Computed values

TiPdNiSn (space group No. 216) by RPA@r2SCAN -> energy of formation -0.5 eV per atom